DFT results

Compound & Space group & Case & Functional & Result \\
\hline
CmCoSi & Pnma & - & r²SCAN & largest atomic moment 6.71 μB; magnetisation 0.00 T; size of the spin polarisation at Fermi level 0.00 %; lead of parallel spins over the best other order -31 meV per magnetic atom \\
Ti4MoNi3 & Im-3m & - & r²SCAN & calculated band gap 0.00 eV \\
Ga3WN5 & Pc & without spin polarization & r²SCAN & volume 11.5 Å³ per atom \\
Ba2GeSiP4 & P2/c & - & r²SCAN & volume 25.4 Å³ per atom \\